Computed values

A 2D sheet of WSSe was studied in PBE, where its lowest optical phonon at the zone centre (negative if imaginary) equals 187.1 cm⁻¹. Within PBE+D3, rhombohedral Sb2Se3 in R-3m is found to have a lowest optical phonon at the zone centre (negative if imaginary) of 54.07 cm⁻¹. AlRhCo2 in Pmmm was studied in MACE-MPA-0 (machine-learned potential), where its lowest optical phonon at the zone centre (negative if imaginary) equals 115.3 cm⁻¹. Sr2TiPbO6 in Amm2 was studied in SevenNet-l3i5 (machine-learned potential), where its lowest optical phonon at the zone centre (negative if imaginary) equals 56.70 cm⁻¹. Within MACE-MPA-0+D3(BJ) (machine-learned potential), wurtzite AlP in P63mc (-3.6% biaxial strain in the (11-20) plane, other dimensions held) is found to have a lowest optical phonon at the zone centre (negative if imaginary) of 86.07 cm⁻¹. BaFe2TiO6 in R3 was studied in PET-OMat-S (machine-learned potential), where its lowest optical phonon at the zone centre (negative if imaginary) equals 115.9 cm⁻¹. A 2D sheet of TaWS4 (uniaxial ΔL/L0 = +1.5% along the in-plane direction orthogonal to a shortest lattice vector) was studied in PBEsol, where its lowest optical phonon at the zone centre (negative if imaginary) equals 111.2 cm⁻¹. wurtzite gallium arsenide was studied in PET-MAD-S 1.6 (machine-learned potential), where its lowest optical phonon at the zone centre (negative if imaginary) equals 63.61 cm⁻¹.